Calculated properties

At the ωB97M-V/SMD//B3LYP-D4 with no outer waters level, the aqueous [Pt(C$_2$H$_8$N$_2$)(OH)$_4$] complex (octahedral, singlet, ligand bound by 2 amine N; ligand, in any protonation state: ethylenediamine) shows a Wiberg bond order from Pt to the ligand's amine N of 0.41, a lowest Wiberg bond order from Pt to hydroxide of 0.46 and a highest Wiberg bond order from Pt to hydroxide of 0.48.